Calculated properties

Compound	Symmetry	System	Functional	Remark	Transverse orbital magnetoresistance Δρ/ρ (averaged over three axes, with field times mean free path at 100 T nm) [%]	Transverse orbital magnetoresistance Δρ/ρ (averaged over three axes, with field times mean free path at 1000 T nm) [%]	Longitudinal orbital magnetoresistance Δρ/ρ (averaged over three axes, with field times mean free path at 100 T nm) [%]	Longitudinal orbital magnetoresistance Δρ/ρ (averaged over three axes, with field times mean free path at 1000 T nm) [%]
Ti2GaC MAX phase	P63/mmc	r2SCAN structure	LAK + Boltzmann transport with a constant mean free path	not checked against measurements	2.0	55	0.52	9.1